First-principles data

the (100) BaHgTe2 surface (P21/c, monoclinic) was studied in r2SCAN+rVV10, where its surface energy per unit area equals 0.39 J/m^2. the (010) Ga2Ir3Sc surface (Cmmm, orthorhombic) was studied in DFT (r2SCAN), where its surface energy per unit area equals 1.88 J/m^2.